First-principles data

In experiments on EuS (Fm-3m), the static permittivity is 11.1. We ran HSEsol on rock salt EuS and found that its static dielectric constant is 15. We ran DFT-r2SCAN on Co4Nb2O9 in P-3c1 and found that its cohesive energy is 5.78 eV per atom. We ran PBEsol, harmonic, on the crystal relaxed again in that on Sc3CrO6 in R-3 and found that its highest phonon at Γ with LO-TO splitting is 710 cm⁻¹. We ran HSE06+D3 on bütschliite C2CaK2O6 and found that its elastic constant C33 is 56.8 GPa, its elastic constant C44 is 13.8 GPa and its elastic constant C66 is 45.5 GPa.